## Hf1 O4 Sn1 (010) surface (space group Pnc2), thickness t = 7.3 Å
SevenNet-l3i5 (machine-learned potential) results
γ_surf: 1.69 J m-2

## γ-P3N5 (space group Imm2), (100) surface, 6.5 Å film
GGA-PBEsol results
γ_surf: 3.66 J m-2

## wurtzite InN (space group P63mc), (11-20) surface, 5.3 Å film
MACE-MPA-0+D3(BJ) (machine-learned potential) results
γ_surf: 1.68 J m-2

## hafnium titanate (010) surface (space group P21212), thickness t = 7.6 Å
GGA-PBEsol results
γ_surf: 1.40 J m-2

## hafnium germanate (001) surface (space group I41/a), thickness t = 5.3 Å
GGA-PBEsol results
remark: doubtful: it includes the strain energy of another functional's geometry
γ_surf: 1.27 J m-2

## Co1 Mo1 Si1 (001) surface (space group Pnma), thickness t = 10.4 Å
revPBE results
remark: doubtful: it includes the strain energy of another functional's geometry
γ_surf: 2.69 J m-2

## matlockite-type SrFCl (100) surface, thickness t = 4.2 Å
r²SCAN+D3(BJ)-ATM+SOC results
remark: doubtful: it includes the strain energy of another functional's geometry
γ_surf: 0.43 J m-2

## FeB-type hafnium monosilicide (100) surface (space group Pnma), thickness t = 13.8 Å
SevenNet-l3i5 (machine-learned potential) results
γ_surf: 2.25 J m-2

## Ga2 Li1 Na1 Te4 (100) surface (space group I-4), thickness t = 6.8 Å
SevenNet-l3i5 (machine-learned potential) results
γ_surf: 0.26 J m-2

## Ge2 Ir1 Ni1 (100) surface (space group Pmn21), thickness t = 3.6 Å
PET-OMat-S (machine-learned potential) results
γ_surf: 1.05 J m-2

## pyrite-type palladium diselenide (010) surface, thickness t = 9.4 Å
LDA results
γ_surf: 0.46 J m-2

## Al1 As2 Ga1 (010) surface (space group Cm), thickness t = 4.0 Å
MACE-MPA-0 (machine-learned potential) results
γ_surf: 0.56 J m-2

## ZrTiSi2 (space group Pmn21), (100) surface, 3.7 Å film
PET-MAD-S 1.6 (machine-learned potential) results
γ_surf: 1.93 J m-2

## Al5 As1 Sb4 (11-20) surface (space group R3m), thickness t = 4.3 Å
PBE+D3(BJ) results
remark: doubtful: it includes the strain energy of another functional's geometry
γ_surf: 0.68 J m-2

## NiAl (space group R-3m), (10-10) surface, 6.2 Å film
RPBE results
remark: doubtful: it includes the strain energy of another functional's geometry
γ_surf: 1.26 J m-2

## AlB2-type molybdenum diboride (11-20) surface, thickness t = 9.1 Å
SevenNet-0 (machine-learned potential) results
γ_surf: 1.13 J m-2

## table salt (110) surface, thickness t = 11.9 Å
GGA-PBE results
remark: doubtful: it includes the strain energy of another functional's geometry
γ_surf: 0.33 J m-2
measured: NaCl (Fm-3m): surface energy = 0.3 J/m² (in air, splitting)

## zinc-blende CdS (space group F-43m), (110) surface, 6.2 Å film
CHGNet 0.3.0 (machine-learned potential) results
γ_surf: 0.23 J m-2

## Co1 Ni1 Si2 (110) surface (space group Pmm2), thickness t = 6.5 Å
r²SCAN+rVV10 results
remark: doubtful: it includes the strain energy of another functional's geometry
γ_surf: 1.65 J m-2

## Mo1 N2 Nb1 (11-20) surface (space group P63/mmc), thickness t = 5.8 Å
MACE-MPA-0 (machine-learned potential) results
γ_surf: 2.17 J m-2

## α-Zr (space group P63/mmc), (0001) surface, 15.5 Å film
GGA-PBE results
γ_surf: 1.61 J m-2
measured: Zr (α (hcp), P63/mmc): mean surface energy = 1.9 J/m²

## CdHgSSe (space group P3m1), (11-20) surface, 6.3 Å film
revPBE results
remark: doubtful: it includes the strain energy of another functional's geometry
γ_surf: 0.17 J m-2

## Bi1 Na1 S1 Se1 (11-20) surface (space group R3m), thickness t = 4.1 Å
GGA-PBE results
γ_surf: 0.23 J m-2

## niobium(V) oxide (010) surface (space group Pmmn), thickness t = 19.5 Å
GGA-PBE results
γ_surf: 0.58 J m-2